First-principles data

With RPBE on r²SCAN+rVV10 geometries, we obtain for a wurtzite Al0.67Sc0.33N(0001) capacitor with short-circuited Al(111) electrodes (8 cation planes thick, ordered alloy with zigzag chains of the rarer cation, fcc Al strained to fit the film, abrupt single-domain model, with 1/3 H added for each outermost cation at its top interface, polarized away from the top interface) (remark: the same calculation in HSE06 missed its lab check; an electrode reconstructed) an electron Schottky barrier height with polarization pointing away from the interface of 0.89 eV, an electron Schottky barrier height with polarization pointing toward the interface of 1.04 eV, a p-type Schottky barrier with polarisation pointing away from the interface of 2.12 eV and a hole barrier height for polarization directed toward the interface of 1.98 eV. Calculations on a shorted capacitor of tetragonal (P4mm) PbTiO3 (001) between SrO-ended SrRuO3(001) electrodes (17 cation planes thick, ending in TiO2, cubic perovskite SrRuO3 strained to fit the film, abrupt single-domain model) with PBEsol on r²SCAN+rVV10 geometries (remark: the same calculation in HSE06 missed its lab check; sensitive to spin; carriers spilled into the film in r2SCAN+rVV10, so barriers and fields reflect a pinned band edge, not the interface) yield an electron Schottky barrier height with polarization pointing away from the interface of 1.13 eV, an electron Schottky barrier height with polarization pointing toward the interface of -0.15 eV, a p-type Schottky barrier with polarisation pointing away from the interface of 0.45 eV and a hole barrier height for polarization directed toward the interface of 1.73 eV. Calculations on a short-circuited metal-ferroelectric-metal stack of orthorhombic Pca2_1 Hf0.5Zr0.5O2(001) with NiO2-terminated LaNiO3(001) on both sides (8 cation planes thick, ordered alloy, cubic perovskite LaNiO3 strained to fit the film, abrupt single-domain model, polarization counted from cubic fluorite) with PBEsol on r²SCAN+rVV10 geometries (remark: the same calculation in HSE06 missed its lab check; the electrode is strained by up to 6.2%; an electrode reconstructed; a band edge is near the Fermi level in r2SCAN+rVV10, so carriers may spill into the film) yield an electron Schottky barrier height with polarization pointing away from the interface of 3.98 eV, an electron Schottky barrier height with polarization pointing toward the interface of 3.74 eV, a p-type Schottky barrier with polarisation pointing away from the interface of 0.06 eV and a hole barrier height for polarization directed toward the interface of 0.30 eV. Calculations on a shorted capacitor of wurtzite AlN (0001) between Pt(111) electrodes (12 cation planes thick, fcc Pt strained to fit the film, abrupt single-domain model) with TASK on r²SCAN+rVV10 geometries (remark: the same calculation in HSE06 missed its lab check; an electrode reconstructed) yield an electron Schottky barrier height with polarization pointing away from the interface of 4.38 eV, an electron Schottky barrier height with polarization pointing toward the interface of 4.33 eV, a p-type Schottky barrier with polarisation pointing away from the interface of 1.63 eV and a hole barrier height for polarization directed toward the interface of 1.68 eV. Calculations on a metal-ferroelectric-metal stack of (001)-oriented P4mm PbTiO3 and Ir(001) electrodes at zero bias (17 cation planes thick, ending in PbO, fcc Ir strained to fit the film, abrupt single-domain model) with r²SCAN+rVV10 (remark: the same calculation in HSE06 missed its lab check) yield an electron Schottky barrier height with polarization pointing away from the interface of 0.82 eV, an electron Schottky barrier height with polarization pointing toward the interface of 1.02 eV, a p-type Schottky barrier with polarisation pointing away from the interface of 1.24 eV and a hole barrier height for polarization directed toward the interface of 1.03 eV. With PBEsol with a finer k-mesh on r²SCAN+rVV10 geometries, we obtain for the Pt/o-Hf0.5Zr0.5O2/Pt stack in short circuit ((001)-oriented Pca2_1 film, (111)-oriented metal) (8 cation planes thick, ordered alloy, fcc Pt strained to fit the film, abrupt single-domain model, polarization counted from cubic fluorite) (remark: the same calculation in HSE06 missed its lab check; the electrode is strained by up to 5.7%; an electrode reconstructed) an electron Schottky barrier height with polarization pointing away from the interface of 2.46 eV, an electron Schottky barrier height with polarization pointing toward the interface of 2.58 eV, a p-type Schottky barrier with polarisation pointing away from the interface of 1.57 eV and a hole barrier height for polarization directed toward the interface of 1.45 eV. With TASK on r²SCAN+rVV10 geometries, we obtain for the Mo/o-Hf0.5Zr0.5O2/Mo stack in short circuit ((001)-oriented Pca2_1 film, (110)-oriented metal) (8 cation planes thick, ordered alloy, at -1% biaxial strain, bcc Mo strained to fit the film, abrupt single-domain model, polarization counted from cubic fluorite) (remark: the same calculation in HSE06 missed its lab check) an electron Schottky barrier height with polarization pointing away from the interface of 2.27 eV, an electron Schottky barrier height with polarization pointing toward the interface of 2.26 eV, a p-type Schottky barrier with polarisation pointing away from the interface of 3.09 eV and a hole barrier height for polarization directed toward the interface of 3.10 eV. Calculations on a shorted capacitor of tetragonal (P4mm) PbZr0.5Ti0.5O3 (001) between MoO2-ended SrMoO3(001) electrodes (17 cation planes thick, ending in PbO, ordered alloy, cubic perovskite SrMoO3 strained to fit the film, abrupt single-domain model) with PBEsol with a finer k-mesh on r²SCAN+rVV10 geometries (remark: the same calculation in HSE06 missed its lab check; sensitive to spin; carriers spilled into the film in r2SCAN+rVV10, so barriers and fields reflect a pinned band edge, not the interface) yield an electron Schottky barrier height with polarization pointing away from the interface of 0.64 eV, an electron Schottky barrier height with polarization pointing toward the interface of -0.29 eV, a p-type Schottky barrier with polarisation pointing away from the interface of 1.77 eV and a hole barrier height for polarization directed toward the interface of 2.70 eV.